Simulation summary

- tetragonal SnIn2ZnN4 (space group I-4, tetragonal): N12 (remark: without LO-TO splitting) highest Γ-point phonon frequency 608 cm⁻¹
- hexagonal SnCdCa (space group P63mc, hexagonal), constrained to the SrCdSn lattice: hybrid DFT (HSE06) electronic density of states near the Fermi level (within about 0.2 eV) 0.070 states/eV per atom
- tetragonal Nb2YLaO8 (space group I-4, tetragonal): DFT (r2SCAN) V/N 13.2 Å³ per atom
- cubic SnMg3O (space group Pm-3m, cubic): r2SCAN+SOC V/N 16.4 Å³ per atom